Calculated properties

| formula | space group | system | theory | result |
|---|---|---|---|---|
| zinc-blende AlP | F-43m | +3.6% shear strain between [110] and [001] | PBEsol | average distance from each atom to its closest neighbor 2.354 Å; shortest P nearest-neighbour distance 2.354 Å; longest P–neighbour distance in the first coordination sphere 2.384 Å |
| divanadium carbide | P-3m1, no. 164 | cell parameters taken from Ta₂C | PBEsol | average distance from each atom to its closest neighbor 2.058 Å; ⟨dNN⟩ (V site, 3-fold coordination) 2.058 Å |